DFT results

Task: estimate the r2SCAN on HSE06 geometries result for the vacancy complexed with substitutional Sb in diamond-cubic germanium (at the measured lattice, charge -1, spin 1, about C3v symmetry, nucleus: Ge with 4 Ge at 2.45 to 2.48 Å, 4.26 Å from the atom with the most spin, mean of 6 alike) (remark: the ground state is unsure; probably depends on the cell's size; the isotropic part lacks core polarization).
Answer: isotropic hyperfine coupling A_iso of the ⁷³Ge nucleus -3.26 MHz and ⁷³Ge dipolar hyperfine constant T (A∥ = a_iso + 2T) -1.08 MHz